| Compound | Symmetry | System | Theory | Remark | Result |
|---|---|---|---|---|---|
| ordered Mg₀.₂₅Zn₀.₇₅Se | P-43m, cubic | Al_Mg defect, ordered alloy, under the most favorable growth conditions for the defect, Δμ_Al = -0.07 eV and Δμ_Mg = -1.24 eV relative to the elemental phases | r²SCAN with HSE06 band edges | not checked against measurements | formation energy with Fermi level at valence band top (charge +1) -1.88 eV; formation energy with Fermi level in mid gap -0.56 eV |
| ordered Mg₀.₇₅Cd₀.₂₅Te | P-43m, cubic | Moᵢ defect, ordered alloy, under the most favorable growth conditions for the defect, Δμ_Mo = 0 eV relative to the elemental phase | r²SCAN+rVV10 with HSE06 band edges | a lower state may be missing; not checked against measurements | formation energy with Fermi level at valence band top (charge +2) 1.24 eV; formation energy with Fermi level at valence band top (charge +1) 2.16 eV; formation energy with Fermi level at valence band top (charge 0) 4.31 eV; formation energy with Fermi level at valence band top (charge -1) 7.10 eV; formation energy with Fermi level at valence band top (charge -2) 10.16 eV; formation energy with Fermi level in mid gap 3.54 eV |
| silicon carbodiimide nitride | Aea2 | erbium incorporated on the carbon sublattice, for atomic reservoirs at Δμ(Er) = -5.01 eV and Δμ(C) = 0 eV, zero being the pure element | r²SCAN with HSE06 band edges | the host itself is unstable; the chemical potentials are unsure; not converged with the cell's size; an unsure finite-size correction; the guest's 4f shell is frozen; not checked against measurements | formation energy with Fermi level at valence band top (charge +3) 1.23 eV; formation energy with Fermi level at valence band top (charge -4) 23.70 eV; formation energy with Fermi level at valence band top (charge -5) 30.06 eV |
| Zn2SnO4 | P4122 | Zr on Zn's site, on the 4a site with 6 O neighbours at a mean 2.13 Å, in the growth that favours it most, with chemical potentials relative to the elements of -5.63 eV for Zr and -0.48 eV for Zn | r²SCAN with HSE06 band edges + a hydrogenic model with r²SCAN's band mass | not checked against measurements | formation energy with Fermi level at valence band top (charge +1) -1.16 eV; formation energy with Fermi level at valence band top (charge 0) 2.08 eV |
| ordered Mg₀.₅Zn₀.₅Se | P-4m2, tetragonal | Ba_Zn defect, ordered alloy, under the most favorable growth conditions for the defect, Δμ_Ba = -3.17 eV and Δμ_Zn = 0 eV relative to the elemental phases | r²SCAN+rVV10 with HSE06 band edges | a lower state may be missing; not converged with the cell's size; not checked against measurements | formation energy with Fermi level at valence band top (charge +2) 1.80 eV |
| YAl3N4 | Cm | Pd on Al's site, an ordered alloy, on the 2a site with 4 N neighbours at a mean 1.95 Å, in the growth that favours it most, with chemical potentials relative to the elements of -0.22 eV for Pd and -2.23 eV for Al | r²SCAN with HSE06 band edges | the host itself is unstable; the chemical potentials are unsure; an unsure finite-size correction; not checked against measurements | formation energy with Fermi level at valence band top (charge +3) 1.46 eV |
| zircon-type ZrSiO₄ | - | Pd_Zr defect, under the most favourable growth conditions for the dopant, Δμ_Pd = -0.08 eV and Δμ_Zr = -9.29 eV relative to the elemental phases | r²SCAN with HSE06 band edges | not checked against measurements | formation energy with Fermi level at valence band top (charge 0) 3.98 eV; formation energy with Fermi level at valence band top (charge -1) 6.01 eV; formation energy with Fermi level at valence band top (charge -2) 9.15 eV; formation energy with Fermi level in mid gap 2.70 eV |
| B1 PbSe | - | Cuᵢ defect, under the most favourable growth conditions for the dopant, Δμ_Cu = 0 eV relative to the elemental phase | r²SCAN+rVV10 with HSE06 band edges | a lower state may be missing; not checked against measurements | formation energy with Fermi level at valence band top (charge +1) 0.51 eV; formation energy with Fermi level in mid gap 0.87 eV |
| B1 PbS | - | Mnᵢ defect, under the most favourable growth conditions for the dopant, Δμ_Mn = -0.99 eV relative to the elemental phase | r²SCAN+rVV10 with HSE06 band edges | a lower state may be missing; not checked against measurements | formation energy with Fermi level at valence band top (charge +2) 0.26 eV; formation energy with Fermi level in mid gap 1.06 eV |